First-principles data

BaYSe₂F in P4/mmm, no. 123; HSE; bulk modulus 59 GPa
Ag₂MgS₂ in P2₁/c, no. 14; PET-OMAD-S (machine-learned potential); bulk modulus 65 GPa
ordered Mg₀.₂₅Cd₀.₇₅Se₀.₅Te₀.₅ in P3m1, no. 156; GGA-PBEsol; bulk modulus 44 GPa
Ti₂W₅ in Fmmm, no. 69; EAM (force field); bulk modulus 223 GPa
BaLuTe₂Cl in P4/mmm, no. 123; HSE; bulk modulus 42 GPa
Ag₂IrBr₆ in R3̄, no. 148, on the lattice of Ag2IrCl6; r2SCAN+D3(BJ); bulk modulus 65 GPa
ZnGaSnAs₃ in Imm2, no. 44; GGA-PBEsol; bulk modulus 63 GPa
ordered Hg₀.₇₅Zn₀.₂₅S₀.₂₅Te₀.₇₅ in R3m, no. 160; GGA-PBEsol; bulk modulus 45 GPa
CuV2Se4 in C2/m; PET-OMat-S (machine-learned potential); bulk modulus 44 GPa
Hf₅MoCu₂ in I4/mmm, no. 139; MACE-MPA-0 (machine-learned potential); bulk modulus 127 GPa
Sc₃In₃SnSe₈ in R3̄m, no. 166; GGA-PBEsol; bulk modulus 39 GPa
TiTe₃Se in Ama2, no. 40; GGA-PBEsol; bulk modulus 37 GPa
MnGa₂Al₆ in P6̄2m, no. 189; HSE; bulk modulus 93 GPa
Sn3CoNi12 in P4/mmm; SevenNet-0 (machine-learned potential); bulk modulus 185 GPa
SnBiSe₃ in R3̄, no. 148; PET-OMAD-S+D3(BJ) (machine-learned potential); bulk modulus 37 GPa
Sc2FeIr2CoAl2 in P-4m2; MACE-MPA-0 (machine-learned potential); bulk modulus 158 GPa
TiTa₃CN₃ in P3m1, no. 156; MACE-MPA-0 (machine-learned potential); bulk modulus 307 GPa
ordered In₀.₂₅Al₀.₇₅P₀.₆₂₅As₀.₃₇₅ in P3m1, no. 156; PET-OMAD-S (machine-learned potential); bulk modulus 72 GPa
Sr₄Hg₅La in P4/mmm, no. 123; GGA-PBEsol; bulk modulus 37 GPa
WRhNi₂ in P4/mmm, no. 123; r²SCAN; bulk modulus 278 GPa
MgBi₂O₆ in P3̄1m, no. 162; vdW-DF2; bulk modulus 89 GPa
ordered Cr₂Al₀.₅Ga₀.₅ in P4/nmm, no. 129; PET-OMat-S (machine-learned potential); bulk modulus 106 GPa
Nb₂BiO₆ in C2/m, no. 12; MACE-MPA-0 (machine-learned potential); bulk modulus 93 GPa
Pd₂CuSn in P4/mmm, no. 123; rev-vdW-DF2; bulk modulus 138 GPa